Computed values

crystal & space group & case & theory & result \\
\hline
CdHgPCl & Pmm2 & -2.4% biaxial strain in the (010) plane & DFT-PBE & unit-cell parameter a 4.546 Å; b-axis length 4.413 Å; lattice constant c 5.660 Å; theoretical density 5.549 g/cc; mean distance to the closest neighbouring atom 2.528 Å; shortest bond length from Hg to its first coordination sphere 2.445 Å \\
HfW2Si6 & C2/m & - & DFT-r2SCAN & E$_{form}$ -0.30 eV atom⁻¹ \\